DFT-PBEsol run on Pb-substituted anatase TiO2 with 2 Pb on the Ti sublattice and 2 vacancies on the O sublattice per 8 f.u., most stable of the configurations tested, unstressed P-1 structure, axes as in ideal anatase with a ≤ b (remark: not checked against measurements; the anatase cell is probably only metastable) finished: mean Z*aa(O) = -2.73 e, average Born dynamical charge of O along b = -2.47 e, average c-axis Born charge of oxygen = -2.86 e